{"compound": "α-AgGaO2", "space_group": "R-3m", "system": "interstitial O", "method": "r2SCAN with HSE06 band edges", "number of unpaired electrons per defect of charge +1": 1, "number of unpaired electrons per defect of charge 0": 2, "number of unpaired electrons per defect of charge -1": 1}
{"compound": "monoclinic CsCeF5", "space_group": "P21/c, No. 14", "system": "(10-1) face, terminated by 3 F over 2 F, F, CsCeF3, Cs2Ce2F2, CsCeF3, F, 2 F and 2 F, from the bulk band edges", "method": "r2SCAN", "ionization potential [eV]": 8.6}
{"compound": "Sr4YIn5", "space_group": "P4/mmm", "system": "(100) surface, ending in In (out of 5 In) over Sr4Y", "method": "r2SCAN", "electron work function [eV]": 3.3}
{"compound": "β-gallium sesquioxide", "space_group": "C2/m, No. 12", "system": "interstitial H atom next to Zr substituting for Ga", "method": "HSE06", "pairing energy for (Zr_Ga–H_i) (q = +2) from Zr_Ga (q = +1) + H_i (q = +1) (positive = bound) [eV]": -0.42, "pairing energy for (Zr_Ga–H_i) (q = 0) from Zr_Ga (q = +1) + H_i (q = +1) + 2 e⁻ (positive = bound) [eV]": 0.34}
{"compound": "tetragonal ordered BeSe0.5S0.5", "space_group": "I-42d, No. 122", "system": "Li substituting for Be", "method": "r2SCAN with HSE06 band edges", "remark": "further charges may be stable", "number of unpaired electrons per defect of charge 0": 1, "number of unpaired electrons per defect of charge -1": 0.00}
{"compound": "tetragonal Ta2NbRh9", "space_group": "P4/mmm, No. 123", "system": "neutral Rh-site vacancy, Rh-rich growth conditions, 1c site at fractional coordinates (0.5, 0.5, 0)", "method": "r2SCAN", "formation energy E_f [eV]": 2.9}
{"compound": "BaMo(PO4)2", "space_group": "P-1", "system": "Ba migration by the vacancy mechanism, charge: 2, path: the easiest", "method": "HSE06 on a learned potential's paths", "activation energy for migration [eV]": 1.69}
{"compound": "tetragonal PrRhIn5", "space_group": "P4/mmm, No. 123", "system": "dilute limit of Cu doping", "method": "r2SCAN", "remark": "it replaces Rh", "ΔH_sol at saturation [eV]": 0.22, "volume change [Å³ per solute atom]": 1.2}
{"compound": "InAlP2", "space_group": "I-42d", "system": "self-trapped electron", "method": "r2SCAN", "remark": "no self-trapped carrier was found", "trapping energy [eV]": 0.00}
{"compound": "trigonal SrPdTeO6", "space_group": "P312, No. 149", "system": "(11-22) face, terminated by O over 2 O", "method": "r2SCAN", "E − E_VBM of occupied surface states [eV]": 0.77, "bulk CBM minus lowest unoccupied surface-state energy [eV]": 0.85, "mean of the two principal surface stresses (tension positive) [N/m]": 0.8}
{"compound": "orthorhombic BaSn", "space_group": "Cmcm, No. 63", "system": "(001) face, terminated by half a plane of BaSn over BaSn", "method": "r2SCAN", "γ_surf [J/m^2]": 0.6}
{"compound": "triclinic C20H26CoF8N4O10", "space_group": "P-1, No. 2", "system": "(100) face, terminated by H over H (out of OH), C, CH, half a plane of H, N, C (out of CH2), N (out of CN), H, half a plane of C4H4, C (out of CN), 2 H (out of CH2), half a plane of H, H, 2 H, O (out of OH), 2 O and F, from the bulk band edges", "method": "r2SCAN+rVV10", "ionization potential [eV]": 3.5}
{"compound": "monoclinic CrHfTe4", "space_group": "P2/m, No. 10", "method": "r2SCAN+rVV10", "computed monolayer bandgap Eg [eV]": 0.00}
{"compound": "GaN (gallium mononitride)", "system": "Mg substituting for Ga next to Fe substituting for Ga", "method": "HSE06", "pairing energy for p-type limit, EF = Ev (positive = bound) [eV]": 0.47, "pairing energy for EF = Ev + Eg/2 (positive = bound) [eV]": 0.04, "pairing energy for n-type limit, EF = Ec (positive = bound) [eV]": -0.40, "pairing energy for neutral defects (positive = bound) [eV]": 0.47}
{"compound": "monoclinic BiInS3", "space_group": "P21/m, No. 11", "system": "(101) face, terminated by S over S and In, from the bulk band edges", "method": "HSE06", "E_vac − E_CBM [eV]": 4.6}
{"compound": "rhombohedral Sr3CoIrO6", "space_group": "R-3c, No. 167", "method": "r2SCAN", "atomic volume [Å³/atom]": 13}
{"compound": "tausonite (strontium titanium trioxide)", "system": "Sr antisite on the Ti site", "method": "HSE06", "remark": "further charges may be stable; By its imaginary polar vibration the perfect crystal would distort at 0 K, and these numbers are for the undistorted form", "(−/2−) CTL above the VBM [eV]": 0.63, "(−/2−) CTL below the CBM [eV]": 2.71}
{"compound": "LaCrO3", "space_group": "Pnma", "system": "(001) surface, ending in 2 O over O, from the bulk band edges", "method": "r2SCAN+U", "ionization potential [eV]": 5.3}
{"compound": "hexagonal Sn6SiO8", "space_group": "P63mc, No. 186", "system": "(10-10) face, terminated by Sn over O, from the bulk band edges", "method": "r2SCAN", "ionization potential [eV]": 5.5}
{"compound": "orthorhombic Ba3Nb16O23", "space_group": "Cmmm, No. 65", "system": "(010) face, terminated by BaO5 over 2 Nb", "method": "r2SCAN", "mean of the two principal surface stresses (tension positive) [N/m]": 2.1}
{"compound": "orthorhombic MnFeAl12", "space_group": "Amm2, No. 38", "system": "(011) face, terminated by Al over 2 Al, 2 Al, Al and Fe", "method": "r2SCAN", "electron work function [eV]": 4.2}
{"compound": "SnO (tin(II) oxide)", "system": "Cl_i migration, tetragonal, q = -1", "method": "r2SCAN", "remark": "this method missed its lab check", "hopping barrier within the (0 0 1) plane [eV]": 0.07}
{"compound": "orthorhombic Ba2LaAlTe5", "space_group": "Cmc21, No. 36", "system": "(100) face, terminated by Ba2LaAlTe5 over Ba2LaAlTe5", "method": "r2SCAN+rVV10", "γ_surf [J/m^2]": 0.7}
{"compound": "orthorhombic Bi3TaO7", "space_group": "C2221, No. 20", "system": "(001) face, terminated by O over O and BiTa, from the bulk band edges", "method": "HSE06", "ionization potential [eV]": 6.3}
{"compound": "cubic Gd3ZnO", "space_group": "Pm-3m, No. 221", "system": "(100) face, terminated by Gd2O over GdZn", "method": "r2SCAN", "electron work function [eV]": 2.8}
{"compound": "CsCl-type thorium monotelluride", "system": "(100) face, terminated by half a plane of Te over Th", "method": "r2SCAN+rVV10", "electron work function [eV]": 4.4}
{"compound": "tetragonal Ba3Lu2O6", "space_group": "I4/mmm, No. 139", "system": "(103) face, terminated by Ba over 2 O, from the bulk band edges", "method": "r2SCAN", "ionization potential [eV]": 3.2}
{"compound": "rutile titanium(IV) oxide", "system": "Pd substituting for Ti, at the allowed chemical potentials that minimize its formation energy", "method": "r2SCAN with HSE06 band edges", "remark": "further charges may be stable", "defect formation enthalpy with the Fermi energy at midgap [eV]": 1.02}
{"compound": "trigonal SrGeTeO6", "space_group": "P312, No. 149", "system": "(11-20) face, terminated by 2 O over O", "method": "r2SCAN", "outward relaxation of surface O atoms relative to the slab center [Å]": 0.07}
{"compound": "orthorhombic Ti3Pt5", "space_group": "Ibam, No. 72", "system": "(011) face, terminated by half a plane of Pt over half a plane of Pt and Pt", "method": "r2SCAN", "outward relaxation of surface Pt atoms relative to the slab center [Å]": -0.25}
{"compound": "NbCrGe", "space_group": "P-62m", "system": "dilute B solute on Ge's site", "method": "r2SCAN", "ΔH_sol at saturation [eV]": 0.80, "volume change [Å³ per solute atom]": -13.2, "magnetic moment m of the solute [μB]": -0.2}
{"compound": "tetragonal LaOF", "space_group": "P4/nmm", "system": "Co on La's site", "method": "HSE06", "(2−/3−) CTL above the VBM [eV]": 5.81, "(2−/3−) CTL below the CBM [eV]": 0.55, "(3−/4−) CTL above the VBM [eV]": 6.21, "(3−/4−) CTL below the CBM [eV]": 0.16}